Calculated properties

| formula | space group | case | method | remark | result |
|---|---|---|---|---|---|
| LiCsTeCl6 | #149 | - | ωB97X | - | V/N 32.9 Å^3/atom |
| Mo12PtAg2Al intermetallic | #10 | neutral antisite Mo on the Ag sublattice (site 2 of 2), 32 atoms per supercell, pure elements as reference | BEEF-vdW | doubtful: it includes the strain energy of another functional's geometry | formation enthalpy -1.53 eV |
| Ti4Pt4GeSi3 | I-42m | neutral Ti-on-Pt antisite, 24-atom cell | DD-RSH-CAM | - | calculated gap between the highest occupied and lowest unoccupied levels 0.059 eV; net spin magnetic moment per cell 4 μB; largest single-site spin moment (m_max) 1.178 μB |
| tin molybdenum oxide (SnMoO4) | #109 | (110) surface, d_slab = 4.7 Å | PBEsol | not the ground state | electron affinity 3.86 eV |
| tungsten titanium molybdenum selenide (WTiMo2Se8) | #25 | neutral Mo-site vacancy (site 2 of 2), 24 atoms per supercell, pure elements as reference | optB88-vdW | doubtful: it includes the strain energy of another functional's geometry | formation enthalpy 4.48 eV |
| zirconium vanadium selenide (Zr2VSe6) | #148 | - | PBEsol+DMFT | - | highest long-lived on-site d-electron moment in the paramagnetic (PM) phase 1.301 μB; maximum equal-time d-shell moment 2.068 μB; quasiparticle mass enhancement 2.111 |
| ordered Cs0.5K0.5PtO2 | #38 | (010) surface, d_slab = 12.7 Å | HSE06 | doubtful: it includes the strain energy of another functional's geometry | surface energy σ 0.13 J/m2 |
| ordered Mg0.25Cd0.5Hg0.25Te | #156 | - | HSE06 | - | calculated energy gap 1.12 eV |